Calculated properties

3C-SiC, Gd incorporated on the C sublattice, net charge +3, off-centre Gd in the optimised geometry by HSE06 (partly with r2SCAN force constants) + T-matrix (remark: not checked against measurements; the defect's scattering is probably a little low; a charged defect's resonance can depend on the cell's size; from a small supercell, whose images affect the defect strongly) => lowest resonant phonon-scattering frequency (sharp or broad, from the scattering phase shifts) 1.9 THz
reaction Hf(cyclo[CCHCHCHCH])Cp(NH)Cl* → Hf(cyclo[CCHCHCHCH])(NH)Cl* + (Cp)* on Hf/N-terminated HfN(100) by optB88-vdW//rev-vdW-DF2 (remark: the same calculation in rev-vdW-DF2 missed its lab check) => activation barrier from the adsorbed reactant 1.47 eV
Pmn21-HfO₂ (polar orthorhombic) as a freestanding (011) slab 5 cation layers thick, indexed on a 3.4 × 5.1 × 3.8 Å cell, at -3% biaxial strain, bare, faces named by its polarization as cut by r2SCAN+rVV10 (remark: this method missed its lab check; the film left that phase as it relaxed, and what it became depends on the search) => change from the bulk in the spacing between cation layers 1 and 2 (counted from the polarization's positive face) 2.9 %, change from the bulk in the spacing between cation layers 2 and 3 (counted from the polarization's positive face) 3.5 %, change from the bulk in the spacing between cation layers 3 and 4 (counted from the polarization's positive face) 3.5 %, change from the bulk in the spacing between cation layers 4 and 5 (counted from the polarization's positive face) 2.9 %
Ni3Si (Pm-3m), Rh on Si's site, rich limits set by the pure elements or spontaneous vacancies, ignoring other compounds by PBEsol on r2SCAN geometries (remark: not checked against measurements) => solution energy (Ni-rich, Rh from bulk Rh) 1.18 eV, solution energy (Si-rich, Rh from bulk Rh) 3.30 eV
surface step TiCl₄* + SiCl₃* → TiCl₃* + SiCl₄* on the Si/Ti-terminated (0001) face of Ti₅Si₃ by harmonic transition-state theory on r2SCAN+rVV10//rev-vdW-DF2 (remark: the same calculation in rev-vdW-DF2 missed its lab check on barriers; run without spin, with rev-vdW-DF2's change with spin added; the program warned about an electronic state; a much lower path may exist; only an estimate, as no saddle converged; further bonds break past the saddle) => log10 of the forward rate constant in s⁻¹ (200 °C, per site at unit coverages) -9.0, log10 of the forward rate constant in s⁻¹ (300 °C, per site at unit coverages) -5.1, log10 of the forward rate constant in s⁻¹ (400 °C, per site at unit coverages) -2.3, log10 of the backward rate constant in s⁻¹ (300 °C, per site at unit coverages) -3.6
bare, unpassivated (001) surface of the C54 polymorph of TiSi₂, O atom (bonded to 2 Si and Ti of the surface) of reacted W(CO)6 (split into C6O5W (on Si and Ti) and O (on Si and Ti)), adsorbed at an areal density of 0.64/nm² by r2SCAN on r2SCAN+rVV10 geometries (remark: the thin slab distorts; the surface is metastable, as it has a lower form; other products may be lower) => Bader charge of O (ground state) -1.61 e, Bader charge of O (with the core hole, counting its charge) -1.01 e, adsorbate's gain of Bader electrons with the core hole (which overstates the charge transfer) 0.43
polar orthorhombic (Pca21) Hf0.75Zr0.25O2 with La on 6.25% of the cation sites and compensating vacancies on 1.56% of the O sites, stress-free, one quasi-random Hf23Zr7La2O63 cell, uniform polarization reversal through the tetragonal structure by LDA (remark: the same calculation in r2SCAN+rVV10 missed its lab check; the tetragonal structure is distorted; real films switch at far lower fields) => intrinsic coercive field from the path's steepest slope (forward) 18.7 MV/cm, intrinsic coercive field from the path's steepest slope (backward) 10.0 MV/cm
metal-insulator-metal stack (amorphous HfO₂, TiN(001) electrodes), O atom (bonded to 3 Hf at 1.99 to 2.31 Å; 2.7 Å from the defect's centre; 4.0 Å into the amorphous HfO2 from the electrode's outer plane) at interstitial O (1.9 Å into the amorphous HfO2 from the electrode's outer plane) in a stack by PBEsol ΔSCF on r2SCAN geometries (remark: atoms' shifts narrowly missed their lab check; one small model of the interface; the stack has a lower, rebuilt form; includes a wider rearrangement of the stack; atoms move off their sites; the shift's zero is unsure by a few tenths of an eV) => core-level O 1s binding-energy shift (relative to the mean line 3 to 5.5 Å from the metal in the amorphous HfO2 without the defect) -0.63 eV, initial-state part of the O 1s shift (relative to the mean line 3 to 5.5 Å from the metal in the amorphous HfO2 without the defect) -0.67 eV, final-state (screening) part of the O 1s shift (relative to the mean line 3 to 5.5 Å from the metal in the amorphous HfO2 without the defect) 0.04 eV
Al(CH3)2F adsorbed on Al/Ru-terminated RuAl(110) by RPBE//rev-vdW-DF2 (remark: the same calculation in rev-vdW-DF2 missed its lab check on binding energies; some starts fell apart, so it may be short-lived) => harmonic free energy of adsorption at 10 Pa (200 °C) 0.57 eV, harmonic free energy of adsorption at 10 Pa (300 °C) 0.85 eV, harmonic free energy of adsorption at 10 Pa (400 °C) 1.12 eV
amorphous InZnO_x (In/Zn = 2/1), O atom (bonded to 2 In and 2 Zn at 1.97 to 2.23 Å), non-defective cell, melt-quench realization 5 by HSE06 on r2SCAN geometries (remark: such values missed their lab check; a learned potential made the glass) => quadrupole coupling C_Q of ¹⁷O -2.14 MHz
amorphous InGaZnO_x (In/Ga/Zn molar ratio 2/3/1), O atom (bonded to 2 In, 1 Ga and 1 Zn; 2.76 Å from the defect) at an O vacancy with one H 6.0 Å away (charge -1; as H on metal; the missing O was bonded to 1 In and 2 Ga; the metals nearest to the vacant site are In at 2.0 Å, Zn at 2.3 Å, Ga at 2.5 Å, Ga at 3.0 Å and In at 3.1 Å) by r2SCAN (remark: such values missed their lab check; a learned potential made the glass; it may ionize in a larger cell; metals trap two of the electrons, and in HSE06 such forms are almost never as stable as charge +1) => quadrupole coupling C_Q of ¹⁷O 3.14 MHz, field-gradient asymmetry η 0.69
bare wurtzite ZnO(10-10), reaction AlMe2(OiPr) → AlMe(OiPr)* + Me* (dissociative adsorption), 1.34 nm² cell by r2SCAN+rVV10 => length of the new Al-O bond in the product 1.81 Å, length of the new C-Zn bond in the product 1.96 Å
ordered Hf₀.₅Zr₀.₅O₂ (Pc), pair made of Sc incorporated on the Hf sublattice and W incorporated on the Hf sublattice, polar orthorhombic phase, alternating Hf/Zr (001) layers, charge state +1 by r2SCAN (remark: such values missed their lab check) => initial-state O 1s binding-energy shift from the perfect crystal (one atom 2.9 Å from the defect's centre) 0.01 eV, initial-state O 1s binding-energy shift from the perfect crystal (one atom 3.0 Å from the defect's centre) 0.00 eV, initial-state O 1s binding-energy shift from the perfect crystal (one atom 3.1 Å from the defect's centre) 0.71 eV, initial-state O 1s binding-energy shift from the perfect crystal (one atom 3.7 Å from the defect's centre) 1.01 eV, initial-state O 1s binding-energy shift from the perfect crystal (one atom 3.8 Å from the defect's centre) -0.04 eV, initial-state O 1s binding-energy shift from the perfect crystal (one atom 3.9 Å from the defect's centre, the lower in value of 2 sorts there) 0.09 eV
α-Al₂O₃(0001) bearing 15.3 bridging OH per nm² (hydroxylated), reaction O-Ta(NtBu)(NEt2)2* + H2O → O-Ta(NtBu)(NEt2)(OH)* + HNEt2 (co-reactant's ligand exchange; following O-H* + Ta(NtBu)(NEt2)3 → O-Ta(NtBu)(NEt2)2* + HNEt2; the grafted Ta is bonded to one O and two OH of the surface), A_cell = 1.37 nm² by r2SCAN+rVV10 (remark: charges from the smooth valence density) => Bader charge of the reacting Ta atom at the transition state 2.57 e, Bader charge of the reacting N atom at the transition state -1.28 e, Bader charge of the reacting O atom at the transition state -1.28 e, Bader charge of the reacting H atom at the transition state 0.56 e
bilayer MoSi₂N₄ in the parallel AbBcBbA BcCaCcB configuration, at 4 GPa vertical pressure, sites listed from the bottom up, capitals for anions by HSE06 on r2SCAN+rVV10 geometries (remark: not checked against measurements) => mean electrostatic potential at the upper layer's atoms minus the lower's 230.7 mV
tetragonal rutile SnO₂, pair made of In incorporated on the Sn sublattice and N incorporated on the O sublattice, charge +4, C1 symmetry, local vibrational mode: the 2nd highest of 4, mainly a stretch of O-N by r2SCAN (remark: its lab check passed, but had no case like this) => harmonic wavenumber 1155 cm-1, harmonic wavenumber (¹⁵N in place of ¹⁴N at the defect's N) 1130 cm-1, harmonic wavenumber (¹⁸O in place of ¹⁶O at an O 1.28 Å from the defect's N) 1136 cm-1
undercoordinated O with one Al neighbor near the interface of amorphous Al₂O₃ on monolayer MoS₂, 0.9 Å into the amorphous Al2O3 from interface 2, total charge 0, reaction: O-H + H′2 → O-H′ + HH′ by r2SCAN+rVV10 (remark: one path at one site in one model; only H's modes are counted; not checked against measurements) => zero-point correction to the forward barrier (with hydrogen) 0.106 eV, zero-point correction to the forward barrier (with deuterium) 0.075 eV, zero-point correction to the reverse barrier (with hydrogen) 0.102 eV, zero-point correction to the reverse barrier (with deuterium) 0.072 eV, zero-point correction to the reaction energy (with hydrogen) 0.003 eV, zero-point correction to the reaction energy (with deuterium) 0.002 eV
Mo (Im3̄m), unsupported nanowire of diameter 0.42 nm with its axis along [110], made, 4 atoms per unit cell by PBEsol on rescaled r2SCAN geometries (remark: not checked against measurements) => excess energy over the bulk crystal (0 K) 2.967 eV/atom, excess energy per nominal surface area (0 K) 3.26 J/m²
amorphous SiO₂ with a surface OH density of 4.1 nm⁻², band of the wag of CH2 bonded to C and N (one mode per cell) at the reacting site after the step (O)2Hf(NEtMe)2* + H2O → (O)2Hf(NEtMe)(OH)* + HNEtMe (earlier: Hf(NEtMe)4 binds at O-H and loses NEtMe as HNEtMe, then the grafted group loses NEtMe as HNEtMe to another O-H), 1.5 nm² per periodic cell by r2SCAN+rVV10 (remark: one small patch, and a learned potential made the glass; the product may have lower forms) => share of the named motion in the band 69 %
single Co atom inserted into an amorphous SiCN:H network with 21 at.% H, charge state +1, averaged over cells by r2SCAN (remark: the glass is a bond-switching model) => Bader charge of Co (at the transition state of migration) 0.54 e, net spin moment (at the transition state of migration) 1 μB, distance from Co to its nearest atom (at the transition state of migration) 1.70 Å, strain energy of the glass (at the transition state of migration) 1.33 eV
reaction Ni(tmeda)(CH3)Cl* + H* → Ni(tmeda)Cl* + CH4* on Al-terminated NiAl(100), tmeda: tetramethylethylenediamine by harmonic transition-state theory on rev-vdW-DF2 (remark: this method missed its lab check on barriers) => log10 of the backward rate constant in s⁻¹ (300 °C, per site at unit coverages) -4.3
β-Si3N4(0001) with 6.0 F and 6.0 NH per nm², etch step (*N)2SiF2 + CHF3(g) → (*N)SiF3 + *N(CHF2) (CHF3 breaking the Si-N back bond; once the site has reacted with 1 HF; the site also has a dative bond to *NH2), 1.50 nm² cell by transition-state theory on RPBE//r2SCAN+rVV10 (remark: r2SCAN+rVV10 missed its lab check on barriers) => log10 of the rate of crossing the barrier in s⁻¹ (from the gas at 1 Torr, per free site, 25 °C) -53.6, log10 of the rate of crossing the barrier in s⁻¹ (from the gas at 1 Torr, per free site, 250 °C) -30.1, log10 of the rate of crossing the barrier in s⁻¹ (from the gas at 1 Torr, per free site, 600 °C) -17.4
GaN, pair made of In incorporated on the Ga sublattice and Mn incorporated on the Ga sublattice, net charge +2, spin quantum number 1, approx. C1 local symmetry by PBEsol on HSE06 geometries => net spin on all the Ga atoms 0.12 electrons, net spin on all the In atoms 0.01 electrons, net spin on all the Mn atoms 1.77 electrons, net spin on all the N atoms 0.10 electrons
N_Si near the Si₂N₂O/Si(001) interface, in the silicon, 3.9 Å away from interface 1 by HSE06 (remark: one site in one model; one charge is only metastable; this method missed its lab check) => transition level above valence band of Si (+1/0) -0.32 eV
Y₃Al₅O₁₂ garnet, Cr at an interstitial site by r2SCAN with HSE06 band edges (remark: a lower state may be missing; less sure for a partly filled d or f shell; a charge may not be stable; an unsure finite-size correction; the carriers may be the host's own; the host's gap may be too narrow) => transition level above valence band (+5/+4) 0.22 eV, transition level below conduction band (+5/+4) 6.03 eV
formation of neutral [Cr(C₂O₄)(OH)(H₂O)₃] and H⁺ from the [Cr(C₂O₄)(H₂O)₄]⁺ cation in water, ligand, in any protonation state: oxalate by r2SCAN-D4/SMD//B3LYP-D4 with 12 explicit outer waters (remark: the same calculation in ωB97M-V/SMD missed its lab check; the method's mean absolute error on like measurements is 2.6 log units) => pKa at 25 °C 2.8
surface reaction SiH₃CH₃(a) → CH₃(a) + SiH₃(a) on Si-terminated NiSi₂(111) with Ni preadsorbed at 15.6 atoms nm⁻², slab cell with a surface area of 1.15 nm² by harmonic transition-state theory on r2SCAN+rVV10//rev-vdW-DF2 (remark: the same calculation in rev-vdW-DF2 missed its lab check on clean surfaces' barriers) => log10 of the forward rate constant in s⁻¹ (200 °C) 4.6, log10 of the forward rate constant in s⁻¹ (300 °C) 6.0, log10 of the forward rate constant in s⁻¹ (400 °C) 7.0, log10 of the backward rate constant in s⁻¹ (300 °C, per site at unit coverages) 7.3, log10 of the reaction probability per collision from the gas (300 °C) 0.0
amorphous Ga-Zn oxide (Ga:Zn = 2:1), O atom (bonded to 3 Ga at 1.83 to 1.94 Å), defect-free, quenched sample 6 by HSE06 on r2SCAN geometries (remark: such values missed their lab check; a learned potential made the glass) => quadrupole coupling C_Q of ¹⁷O 6.46 MHz
Si grain-boundary diffusion in the Σ = 11 (113)[11̄0] symmetric tilt GB of FCC Cu by r2SCAN (remark: this method missed its lab check) => segregation energy from its most stable site in bulk Cu (negative if bound) -0.07 eV
bare Pd(111), surface Pd atom (bonded to 9 Pd, and to C and Al of the adsorbate; 0.2 Å above the adsorbate-free surface's top heavy atom) beside the adsorbed product of the step AlMe3 → AlMe2* + Me*, coverage 0.95 per nm² by r2SCAN+rVV10 (remark: the product may have lower forms) => shortest bond length Pd-Pd 2.75 Å, longest bond length Pd-Pd 2.91 Å, bond length Pd-C (to the adsorbate) 2.13 Å, bond length Pd-Al (to the adsorbate) 2.48 Å
amorphous In-Zn oxide (In:Zn = 5:1), In atom (bonded to 5 O; 3.82 Å from the defect) at an O vacancy (charge +2; the missing O was bonded to 1 In and 2 Zn; nearest metals Zn at 2.0 Å, Zn at 2.1 Å, In at 2.3 Å, Zn at 3.2 Å and In at 3.6 Å) by r2SCAN (remark: such values missed their lab check, which had only other elements; a learned potential made the glass) => quadrupole coupling C_Q of ¹¹⁵In -177 MHz, field-gradient asymmetry η 0.59
O_i defect in amorphous In-Ga-Zn oxide, cation ratio In:Ga:Zn = 4:2:3, at a site where it rests at charge 0 as a peroxide ion, with O bonded to In at 2.14 Å, In at 2.25 Å, In at 2.34 Å, and O bonded to In at 2.15 Å by HSE06 (relaxed in HSE06) (remark: a learned potential made the glass; not checked against measurements, and a related check on crystals missed; one site in one model) => transition level below conduction band (0/-1) 0.32 eV, transition level above valence band (0/-1) 1.95 eV